{"compound": "Fm-3m Th(111) on P21/c Ba2TiO4(010)", "method": "r²SCAN+rVV10", "shortest distance across the interface [Å]": 2.34, "interface dipole barrier [eV]": 2.69}
{"compound": "hexagonal BeO(10-10) covered by rock-salt MgO(100)", "method": "r²SCAN+rVV10", "work of separation per unit area [J/m2]": 0.85, "shortest distance across the interface [Å]": 1.80, "interface dipole barrier [eV]": -1.70}
{"compound": "monolayer BiOI on W(111)", "method": "r²SCAN+rVV10", "remark": "the sheet didn't stay whole", "unrelaxed work of separation W_sep [J/m2]": 0.903, "interlayer spacing at the contact [Å]": 2.544, "contact work function [eV]": 4.292, "vacuum level shift on adding the 2D layer [eV]": -0.147}
{"compound": "Al_Si at the TiSi(111)/Si(001) interface", "system": "1.12×10¹⁴ per cm²", "method": "DFT-HSE06", "remark": "an idealized interface; the same calculation in r2SCAN failed its lab check", "change in electron barrier height upon doping [eV]": 0.04}
{"compound": "Nb3Te4 on Si(001)", "method": "r²SCAN with HSE06 band edges", "remark": "this method failed its lab check", "Ec − EF at the interface [eV]": 0.53, "EF − Ev at the interface [eV]": 0.59}
{"compound": "Tl/CdS(0001)", "method": "DFT-r2SCAN", "γ_int [J/m2]": 0.16}
{"compound": "orthorhombic K2Se3(110) covered by tetragonal Rb2HgO2(101)", "method": "r²SCAN+rVV10", "work of separation per unit area [J/m2]": 0.46, "shortest distance across the interface [Å]": 2.63, "interface dipole barrier [eV]": -0.96}
{"compound": "cubic GeTe(111) covered by hexagonal TaSi2(0001)", "method": "r²SCAN+rVV10", "remark": "this method failed a lab check: work of separation", "work of separation per unit area [J/m2]": 1.55}
{"compound": "F-43m GaSb(110) on F-43m CdSe(110), fit 2", "method": "r²SCAN+rVV10", "work of separation per unit interface area [J/m2]": 0.52, "minimum film–substrate interatomic distance [Å]": 2.51, "interface dipole potential step [eV]": -0.13}
{"compound": "Y5Si3/Si(001), with Mo segregation", "method": "r²SCAN with HSE06 band edges", "remark": "this method failed its lab check", "Ec − EF at the interface [eV]": 0.19, "EF − Ev at the interface [eV]": 0.93}
{"compound": "cubic InP(110) covered by cubic Nb3Al2C(110)", "method": "r²SCAN+rVV10", "shortest distance across the interface [Å]": 2.28, "interface dipole barrier [eV]": -0.55}
{"compound": "orthorhombic TiP2S6(110) covered by cubic K2PdCl6(100)", "method": "r²SCAN+rVV10", "work of separation per unit area [J/m2]": 0.22, "shortest distance across the interface [Å]": 2.24, "interface dipole barrier [eV]": -0.83}
{"compound": "Te_Si at the MoSi2(110)/Si(001) interface", "system": "1.12×10¹⁴ per cm²", "method": "DFT-r2SCAN", "remark": "the reference site may not be converged; an idealized interface; this method failed its lab check", "energy of segregation from the silicon interior to the interface [eV]": -2.04, "impurity segregation energy (interface minus bulk MoSi2) [eV]": -3.10, "partitioning energy (bulk MoSi2 minus bulk Si) [eV]": 1.06}
{"compound": "CoAl/BeTe(001)", "method": "DFT-r2SCAN", "γ_int [J/m2]": 1.12}
{"compound": "Cu(111)/SnO(001)", "method": "r²SCAN+rVV10", "remark": "this method failed a lab check: a work of adhesion's change between two substrates", "interface separation energy [J/m2]": 1.35, "min(W_sep, 2γ_metal) [J/m2]": 1.35, "Young–Dupré contact angle [degrees]": 106}
{"compound": "cubic GeTe(100) covered by rhombohedral GaBO3(10-11)", "method": "r²SCAN+rVV10", "work of separation per unit area [J/m2]": 0.41, "shortest distance across the interface [Å]": 1.84, "interface dipole barrier [eV]": -0.07}